LDA (VWN) predicts that ZnMgSSe (No. 156) has a conduction-band effective mass of 0.16 mₑ.
LAK gives AlB2N2P (No. 156) a conduction-band effective mass of 0.42 mₑ.
r2SCAN+D3(BJ) predicts that 2H-tin(IV) sulfide (No. 164) (biaxially strained by +1% in the (0001) plane) has a conduction-band effective mass of 0.43 mₑ.
DFT (LDA) gives half-Heusler lithium zinc arsenide (No. 216) a conduction-band effective mass of 0.06 mₑ.
DFT-PBEsol gives cubic rubidium telluride a conduction-band effective mass of 0.29 mₑ.
DFT-PBEsol gives Al2GaP3 (No. 119) ([001] axis strained uniaxially by +0.8%) a conduction-band effective mass of 0.33 mₑ.
DFT-PBEsol predicts that Al2PSb (No. 160) has a conduction-band effective mass of 0.16 mₑ.
GFN1-xTB (tight binding) predicts that TiSi3C4 (No. 115) (remark: doubtful) has a conduction-band effective mass of 5.30 mₑ.
revPBE predicts that c-boron phosphide (+1.12% shear deformation between [110] and [001]) (remark: doubtful) has a conduction-band effective mass of 0.31 mₑ. In the lab, unstrained BP (zincblende, F-43m) shows an electron mass of 0.67 m_e (300 K).
DFT-PBEsol gives fluorite calcium fluoride (biaxially strained by -1% in the (111) plane) a conduction-band effective mass of 0.55 mₑ.
PBE+D3(BJ) gives Na3As-type sodium antimonide (biaxially strained by +2% in the (0001) plane) a conduction-band effective mass of 0.06 mₑ.
DFT (LDA) predicts that CaK2F4 (No. 139) has a conduction-band effective mass of 0.56 mₑ.
DFT-PBEsol predicts that zinc-blende ZnSe ([001] axis strained uniaxially by -1%) has a conduction-band effective mass of 0.09 mₑ. When unstrained ZnSe (zincblende, F-43m) is measured, the electron mass is 0.17 m_e (300 K, density-of-states).
DFT-PBE predicts that B4 zinc(II) oxide (P = 6 GPa) has a conduction-band effective mass of 0.14 mₑ. Experiment gives ZnO (hexagonal, P63mc) at ambient pressure an electron mass of 0.27 m_e (300 K).
DFT-PBEsol predicts that ScInN2 (P4/nmm) (2 + 2 superlattice) has a conduction-band effective mass of 0.30 mₑ.
PBE+D3(BJ) gives Li4HCl3 (No. 221) a conduction-band effective mass of 0.68 mₑ.
DFT-PBE gives Al2ScN3 (No. 156) ([0001] axis strained uniaxially by +2%) a conduction-band effective mass of 1.25 mₑ.
optB88-vdW predicts that boron nitride (No. 187) (remark: doubtful: the k-points may have missed a band edge, or a crossing of bands) has a conduction-band effective mass of 0.81 mₑ.
DFT-PBE predicts that wurtzite aluminum antimonide (No. 186) has a conduction-band effective mass of 0.15 mₑ. In the lab, AlSb (F-43m) shows an electron mass of 0.29 m_e (conductivity, X minima).
DFT-PBEsol gives rutile germania (No. 136) (P = 12 GPa) a conduction-band effective mass of 0.26 mₑ.
r2SCAN+D4 gives zinc silicon nitride (No. 160) a conduction-band effective mass of 0.26 mₑ.
DFT (LDA) gives Ca4Se3O (No. 221) a conduction-band effective mass of 0.36 mₑ.
SCAN predicts that Rb2AgBiCl6 (Fm-3m) has a conduction-band effective mass of 0.38 mₑ.
DFT-r2SCAN gives MgGeO2 (No. 166) (with the lattice vectors of MgGeN2) a conduction-band effective mass of 0.49 mₑ.
DFT-PBEsol predicts that Y2InN3 (P-3m1) (on the lattice of Sc2InN3) has a conduction-band effective mass of 0.39 mₑ.
DFT-PBEsol gives GaBNP (No. 156) (biaxially strained by -1.5% in the (0001) plane) a conduction-band effective mass of 0.24 mₑ.
DFT (LDA) gives GaBP2 (No. 156) (biaxially strained by +1.2% in the (0001) plane) (remark: doubtful: the gap is so narrow that the bands may be inverted) a conduction-band effective mass of 0.33 mₑ.
DFT-PBEsol predicts that Rb4BrCl3 (Pm-3m) has a conduction-band effective mass of 0.40 mₑ.
GFN1-xTB (tight binding) predicts that B2NP (No. 115) (biaxially strained by -0.5% in the (001) plane) has a conduction-band effective mass of 0.96 mₑ.
DFT-PBEsol predicts that B2PSb (No. 160) ([0001] axis strained uniaxially by +1.5%) (remark: doubtful: the gap is so narrow that the bands may be inverted) has a conduction-band effective mass of 0.31 mₑ.
DFT-PBEsol predicts that zinc telluride (No. 216) (biaxially strained by -1.2% in the (001) plane) has a conduction-band effective mass of 0.09 mₑ. Experiment gives unstrained ZnTe (F-43m) an electron mass of 0.12 m_e (weighted average over directions).
BLYP predicts that CaZn2P2 (P-3m1) (-1% uniaxial strain along [0001]) has a conduction-band effective mass of 0.21 mₑ.